First-principles data

BaCa<sub>2</sub>MgSi<sub>2</sub>O<sub>8</sub> (P-3, No. 147) by r2SCAN with HSE06 band edges (remark: only lower bounds) -> p-type pinning energy E<sub>pin</sub>(p) − E<sub>VBM</sub> 0.78 eV, n-type doping limit below the CBM 1.50 eV
Ba<sub>4</sub>Nb<sub>2</sub>TeO<sub>12</sub> (R3m, No. 160), tellurium-site vacancy (V<sub>Te</sub>) by r2SCAN with HSE06 band edges -> (-1/-2) level relative to the valence band maximum 2.56 eV, (-1/-2) level's depth below the conduction band minimum 1.87 eV, (-2/-4) level relative to the valence band maximum 3.23 eV, (-2/-4) level's depth below the conduction band minimum 1.20 eV, (-4/-6) level relative to the valence band maximum 3.46 eV, (-4/-6) level's depth below the conduction band minimum 0.97 eV